wurtzite GaN, Fe_Ga–H_i, total magnetic moment 5 μB for q = +1 and 4 μB for q = 0, metastable configuration at q = 0 by HSE06 (remark: a lower electronic state was found; such energies were too low in their lab check) → vertical emission energy if radiative (electron capture at charge +1) 0.74 eV, vertical photoionization energy (electron release from charge 0) 2.40 eV, vertical emission energy if radiative (hole capture at charge 0) 0.81 eV, vertical photoionization energy (hole release from charge +1) 2.48 eV
beta-Ga2O3 [C2/m], C on O's site next to a vacancy of O, on the O site with 3 Ga neighbours at a mean 1.91 Å and the O site with 4 Ga neighbours at a mean 2.01 Å, net spin 1 μB at charge +1 and 0 μB at charge 0, in a metastable form at charge 0 by r²SCAN (remark: one charge is never the lowest (negative U); a lower electronic state was found; the host also self-traps holes; such energies were too low in their lab check) → vertical emission energy if radiative (hole capture at charge 0) 1.47 eV